Simulation summary

Within PBEsol on HSE06 geometries, a sulfur–lithium defect pair (S_O–Li_Ga) in β-Ga2O3 (charge +1, spin 1/2, on the Ga site with 4 O at a mean 1.84 Å and the O site with 3 Ga at a mean 1.91 Å, about C1 symmetry, nucleus: O with 3 Ga at 1.84 to 1.97 Å, 2.78 Å from the atom with the most spin) (remark: this charge is never the stable one) is found to have an isotropic ¹⁷O hyperfine coupling a of -29.6 MHz, an axial ¹⁷O hyperfine coupling b (A∥ = a + 2b) of -14.9 MHz, a quadrupole coupling eQVzz/h of ¹⁷O of 3.81 MHz and a net spin on the atom (in its Voronoi cell) of 0.098 electrons.